Computed values

compound  symmetry  functional  result
CsRhPt3P2  P4/nmm  r2SCAN meta-GGA  V/N 20.5 Å^3/atom
Li2MgSiO4  I-4  HSE06 hybrid DFT  static dielectric constant 5.9